iridium germanide (IrGe₄) [No. 68], (001) facet, 11.4 Å film by GGA-PBEsol → E_surf 1.30 J/m²
BaCaZnIn [F-43m], (110) surface, 13.9 Å film by HSE06 (remark: doubtful: it includes the strain energy of another functional's geometry) → E_surf 0.52 J/m²
(100)-oriented intermetallic Ti₂Pt₂In surface [No. 127], 3.7 Å film by r²SCAN → E_surf 1.84 J/m²
(100)-oriented Al₂InNP₂ surface [No. 44], 3.8 Å film by SevenNet-0 (machine-learned potential) → E_surf 0.56 J/m²
(110)-oriented intermetallic Pd₂NiAu surface [No. 123], 5.9 Å film by r²SCAN → E_surf 1.57 J/m²
YNiAl3 [Pnma], (001) surface, 10.6 Å film by r²SCAN → E_surf 1.81 J/m²
(001)-oriented MoTa₂Ge₂Si₄ surface [No. 5], 19.8 Å film by r²SCAN → E_surf 1.98 J/m²
(001)-oriented Sc₄BBi₂ surface [No. 139], 22.4 Å film by HSE06 (remark: doubtful: it includes the strain energy of another functional's geometry) → E_surf 0.53 J/m²
(110)-oriented intermetallic TiFe₂Al surface [No. 225], 8.1 Å film by r²SCAN (remark: doubtful) → E_surf 2.20 J/m²
(110)-oriented intermetallic ZrAuGa surface [No. 216], 4.4 Å film by PET-OMat-S (machine-learned potential) → E_surf 1.51 J/m²
zirconium titanium germanide (ZrTiGe) [No. 139], (001) facet, 7.4 Å film by BEEF-vdW (remark: doubtful: it includes the strain energy of another functional's geometry) → E_surf 1.73 J/m²
(110)-oriented intermetallic IrCo₂Al surface [No. 123], 9.2 Å film by r2SCAN+rVV10 → E_surf 2.17 J/m²
francium selenide (Fr₂Se₃) [No. 36], (110) facet, 19.5 Å film by r2SCAN+D3(BJ) → E_surf 0.22 J/m²
magnesium zinc telluride (MgZn₂Te₃) [No. 20], (110) facet, 5.9 Å film by r2SCAN+rVV10+SOC (remark: doubtful: it includes the strain energy of another functional's geometry) → E_surf 0.44 J/m²
(110)-oriented intermetallic MnPt₂Al surface [No. 123], 12.1 Å film by r²SCAN (remark: not the ground state) → E_surf 1.74 J/m²
(112̄0)-oriented wurtsalt ZrZnN₂ surface [No. 156], 4.9 Å film by r²SCAN → E_surf 1.69 J/m²
(100)-oriented ordered Hf₀.₅Zr₀.₅NbSn surface [No. 107], 8.0 Å film by GGA-PBEsol → E_surf 2.13 J/m²
(010)-oriented HgRbF₂Br surface [No. 11], 9.7 Å film by SCAN+rVV10 (remark: doubtful: it includes the strain energy of another functional's geometry) → E_surf 0.23 J/m²
(100)-oriented intermetallic ZrTiZnGa surface [No. 119], 6.2 Å film by r2SCAN+D3(BJ)-ATM → E_surf 1.90 J/m²
InAl2As3 [Cmc21], (100) surface, 12.3 Å film by SevenNet-0 (machine-learned potential) → E_surf 0.47 J/m²
yttrium platinum silicide (Y₂PtSi) [No. 38], (010) facet, 9.9 Å film by GGA-PBEsol → E_surf 1.50 J/m²
(010)-oriented high-pressure orthorhombic iron tetraphosphide surface, 10.1 Å film by HISS (remark: doubtful: it includes the strain energy of another functional's geometry) → E_surf 1.84 J/m²
(110)-oriented intermetallic ScNbRuRh surface [No. 216], 8.9 Å film by HSE06 (remark: doubtful: it includes the strain energy of another functional's geometry) → E_surf 1.74 J/m²
(100)-oriented intermetallic Sc₅Fe surface [No. 12], 15.3 Å film by vdW-DF-C09 (remark: doubtful: it includes the strain energy of another functional's geometry) → E_surf 1.39 J/m²
(001)-oriented Ag₄TeO₅ surface [No. 87], 5.9 Å film by PET-OMAD-S (machine-learned potential) → E_surf 0.64 J/m²
Y2Cu2GeSn [P3m1], (11-20) surface, 6.5 Å film by r2SCAN+SOC (remark: doubtful: it includes the strain energy of another functional's geometry) → E_surf 1.47 J/m²
(100)-oriented intermetallic ZrMo₄ surface [No. 87], 10.7 Å film by HSE06 (remark: doubtful: it includes the strain energy of another functional's geometry) → E_surf 2.76 J/m²
(101̄0)-oriented α-uranium trioxide surface [No. 164], 13.0 Å film by r²SCAN → E_surf 0.72 J/m²
(100)-oriented intermetallic LaIrSn₃ surface [No. 107], 9.5 Å film by PET-OMAD-S (machine-learned potential) → E_surf 0.71 J/m²
Y2CoAg [P4/mmm], (110) surface, 9.5 Å film by GGA-PBEsol → E_surf 1.09 J/m²
yttrium indium selenide (YInSe₃) [No. 11], (100) facet, 20.9 Å film by GGA-PBEsol → E_surf 0.21 J/m²
ZrTaCSn [P-3m1], (10-10) surface, 11.4 Å film by HSE06 (remark: doubtful: it includes the strain energy of another functional's geometry) → E_surf 2.52 J/m²